Simulation summary

wurtzite GaN, Ti$_{i}$, charge +2, spin 1, about C3v symmetry, nucleus: Ga with 4 N at 1.94 to 1.97 Å, 4.08 Å from the atom with the most spin, mean of 3 alike / r2SCAN on HSE06 geometries (remark: the isotropic part lacks core polarization; in a test radical the isotropic part was over 25% off the all-electron value) / isotropic ⁶⁹Ga hyperfine coupling a -5.22 MHz / axial ⁶⁹Ga hyperfine coupling b (A∥ = a + 2b) -0.41 MHz
beta-Ga$_2$O$_3$, Cr$_{Ga}$, charge +2, spin 1/2, on the Ga site with 4 O at a mean 1.84 Å, about Cs symmetry, nucleus: Ga with 4 O at 1.82 to 1.92 Å, 3.06 Å from the atom with the most spin, mean of 2 alike / r2SCAN on HSE06 geometries (remark: the isotropic part lacks core polarization; in a test radical the isotropic part was over 25% off the all-electron value) / isotropic ⁶⁹Ga hyperfine coupling a 53.9 MHz / axial ⁶⁹Ga hyperfine coupling b (A∥ = a + 2b) 3.69 MHz